DFT results

a free pair of neutral helium and sulfur atoms (lowest-energy electronic state found) was studied in scalar-relativistic r2SCAN, where its E(HOMO) at a distance of 1.2 Å equals -6.89 eV, its E(HOMO) at a distance of 1.3 Å equals -6.80 eV, its E(HOMO) at a distance of 1.4 Å equals -6.75 eV, its E(HOMO) at a distance of 1.5 Å equals -6.72 eV, its E(HOMO) at a distance of 1.6 Å equals -6.72 eV and its E(HOMO) at a distance of 1.8 Å equals -6.23 eV.
A C atom (in C6H15InN; bonded to 3 H and N; one of 2 alike) of reacted (3-dimethylaminopropyl)dimethylindium (split into C6H15InN (on Cu) and CH3 (on Cu)) on clean (111) surface of copper (surface concentration Γ = 1.14 nm⁻²) was studied in PBEsol ΔSCF on r2SCAN+rVV10 geometries (remark: not checked against measurements; other products may be lower), where its core-level C 1s binding-energy shift (relative to C bonded to 3 H and N in gaseous InMe2(dmp), after adding the adsorbate-free surface's work function) equals -1.11 eV.
Within PBEsol + Landauer transport, C solutes at the symmetric Σ3 (111)[1-10] tilt boundary in bcc W (interstitial segregant, 2.87 atoms/nm² of boundary) (remark: the same calculation in r2SCAN missed its lab check on pure metals' clean boundaries; the functionals differ widely on the added resistance; may not be converged) is found to have a segregation-induced change in GB specific resistance of -0.13 fΩ m², an area-specific resistance of 1.28 fΩ m², a mean probability of electron backscattering at the interface of 54.3 % and a G/A (Landauer) of 0.4248 ×10¹⁵ S/m².
Interstitial Cl at the Frank partial of interstitial type in Si (space group Fd-3m) (Burgers vector 1/3⟨111⟩, line along ⟨110⟩, fault plane (111), core structure: 5/7 ring, with every atom fourfold, one defect per 15.4 Å of line) was studied in DFT (r2SCAN), where its dNN(Cl), bulk, q = +1 equals 2.14 Å and its Löwdin charge of Cl in the bulk, charge state +1 equals 0.00 e.
gaseous NF3⁺ (doublet, cation of: nitrogen trifluoride) was studied in ωB97X-D3(BJ), where its Hirshfeld charge on N equals 0.43 e, its partial charge per F atom (Hirshfeld) equals 0.19 e, its Hirshfeld spin density on N equals 0.55 and its Hirshfeld spin population ρ_spin of each F equals 0.15.
Within LAK on r2SCAN geometries, an O atom (bonded to 2 Ga and 1 Zn; 3.44 Å from the defect) at an O vacancy (charge +2; the missing O was bonded to 1 In, 1 Ga and 1 Zn; nearest metals Ga at 2.0 Å, Zn at 2.1 Å, In at 2.3 Å, Ga at 2.6 Å and Ga at 3.3 Å) in amorphous InGaZnO4 with a low mass density of 5.53 g cm⁻³ (remark: such values missed their lab check; a learned potential made the glass; includes a lasting rearrangement of the glass) is found to have a NQCC C_Q for ¹⁷O of 4.36 MHz.
Within harmonic transition-state theory on optB88-vdW//rev-vdW-DF2, C2* decomposition to 2 C* over Al3Ti(110) with Al termination (remark: the same calculation in rev-vdW-DF2 missed its lab check on barriers; the saddle has no imaginary mode on a rigid slab) is found to have a log10 k_fwd (s⁻¹) at 200 °C of -0.5, a log10 k_fwd (s⁻¹) at 300 °C of 1.8, a log10 k_fwd (s⁻¹) at 400 °C of 3.4 and a log10 of the reverse rate constant in s⁻¹ at 300 °C, per site at unit coverages of 7.4.
Within DFT (r2SCAN), (Li, V)-codoped w-AlN with Li on 4.17% and V on 4.17% of cation sites (stress-free, single Al44Li2V2N48 special quasirandom structure, collective polarization reversal through the hexagonal-BN-like intermediate) (remark: the same calculation in r2SCAN+rVV10 missed its lab check; real films switch at far lower fields) is found to have an Ec (intrinsic, max. path slope, forward) of 25.8 MV/cm and an intrinsic coercive field from the maximum slope of the switching path, backward of 23.9 MV/cm.
a substrate-free HfO2 film 8 cation layers thick, cut parallel to the (100) plane of the tetragonal P42/nmc crystal (indexed with a = 3.6 Å, b = 3.6 Å, c = 5.2 Å, 1 × (3 O → 2 N) per face per 37 Å² cell) was studied in one-shot HSE06 on r2SCAN+rVV10 orbitals and geometries (remark: not checked against measurements; it may have no barrier to the lower form; only metastable; the k-mesh can miss a band edge), where its average ionization potential of the two surfaces equals 6.28 eV, its depth of the conduction band minimum below the vacuum level, averaged over both faces equals 1.60 eV and its theoretical bandgap (counting any surface states) equals 4.68 eV.
Within hybrid DFT (HSE06), chlorine incorporated in place of oxygen in an amorphous Ga-Zn-O network (Ga-to-Zn ratio of 2 to 1) (O site originally coordinated by two Ga at 1.85 and 2.03 Å and two Zn at 2.12 and 2.15 Å) (remark: a learned potential made the glass; not checked against measurements; one site in one model) is found to have a ΔE for filling V_O with ½Cl2 (q = 0 → +1, EF = E_CBM, negative if favorable) of -1.71 eV and a ΔE for filling V_O with ½Cl2 (q = +2 → +1, EF = E_CBM, negative if favorable) of -2.40 eV.
Within RPBE ΔSCF on r2SCAN+rVV10 geometries, a Sn atom (in Cl3Sn; bonded to 3 Cl, and to Ir of the surface) of reacted SnCl4 (split into Cl3Sn (on Ir) and Cl (on Ir)) on clean (111) surface of iridium (surface concentration Γ = 0.98 nm⁻²) (remark: its lab check passed, but had no case like this; its calibration, in a metal, may not carry over; other products may be lower) is found to have an EB(Sn 3d5/2) (EF = 0, calibrated to one experimental line) of 485.37 eV.
Within hybrid DFT (HSE06), Li_Al in alpha-alumina (space group R-3c) (energetically preferred configuration in each charge state) (remark: not checked against measurements) is found to have a ΔE^f (q = 0, hydrostatic, ΔV/V0 = -1.5%) of 88 meV, a ΔE^f (q = 0, hydrostatic, ΔV/V0 = +1.5%) of -97 meV, a formation enthalpy change of the defect in charge state 0 with -2% equibiaxial strain in the (001) plane of 264 meV, a formation enthalpy change of the defect in charge state 0 with +2% equibiaxial strain in the (001) plane of -354 meV, a formation energy at -1% strain under [100] uniaxial stress relative to the unstrained crystal, charge state 0, energetically most favourable orientation of 11 meV and a formation energy at +1% strain under [100] uniaxial stress relative to the unstrained crystal, charge state 0, energetically most favourable orientation of -91 meV.